- ordered Hf$_{0.5}$Zr$_{0.5}$N (#59): PET-OMat-S (machine-learned potential) lowest zone-centre optic mode frequency (negative when imaginary) 129.0 cm-1
- AgAu$_2$N (#123), -0.5% biaxial strain in the (001) plane: PET-OMat-S (machine-learned potential) lowest zone-centre optic mode frequency (negative when imaginary) 10.95 cm-1